Simulation summary

Task: estimate the DFT-HSE06 result for a sheet of BiSbSTe2 (R3m) (1 layer) (remark: doubtful).
Answer: electron affinity (EA) 3.90 eV

Q: What does DFT-PBEsol give for Mg2AsI (R3m) (remark: doubtful)?
A: The εs is 10.2.

Task: estimate the rev-vdW-DF2 result for As2SeS2 (Cm, #8).
Answer: mean atomic volume 22.3 A^3/atom

Task: estimate the DFT-PBE result for ordered Al0.5Ga0.5N (11-20) (P3m1, #156) (6.3 Å film).
Answer: surface energy γ 1.88 J m⁻²

Task: estimate the PBE+D3(BJ) result for VCrS4 (P-6m2, #187).
Answer: near-Fermi-level density of states (DOS, window half-width ≈ 0.4 eV) 0.358 states/eV per atom, spin polarization near the Fermi level -9.86 % and highest spin moment of any atom 0.497 μ_B

Q: What does DFT-PBE give for Al3Cu2 (P-3m1, #164)?
A: The near-Fermi-level density of states (DOS, window half-width ≈ 0.4 eV) is 0.282 states/eV per atom.

Q: What does PET-OMat-S (machine-learned potential) give for PdPt3Si4 (Pmc21, #26)?
A: The E_f is -0.63 eV atom⁻¹.

Q: What does DFT-r2SCAN give for WTi3CN (C2, #5)?
A: The near-Fermi-level density of states (DOS, window half-width ≈ 0.4 eV) is 0.447 states/eV per atom.

Task: estimate the optB88-vdW result for GaAlNi2Na4F14 (C2/m, #12) (remark: not the ground state).
Answer: highest spin moment of any atom 1.691 μ_B

Q: What does DFT (LDA) give for an isolated sheet of SbVSe4 (P2/m, #10) (2 layers) (remark: doubtful: the cells may differ in a second way, such as a distortion that only some of them made, so their differences needn't come from the stated change)?
A: The near-Fermi-level density of states (DOS, window half-width ≈ 0.2 eV) is 0.364 states/eV per atom and the highest spin moment of any atom is 0.000 μ_B.

Q: What does DFT-PBEsol give for the (010) surface of FeNiSi2 (Pmn21) (15.9 Å film) (remark: doubtful)?
A: The near-Fermi-level density of states (DOS, window half-width ≈ 0.2 eV) is 0.596 states/eV per atom.

Q: What does DFT-PBE give for PbCa2F6 (P-3m1, #164)?
A: The E_f is -3.40 eV atom⁻¹.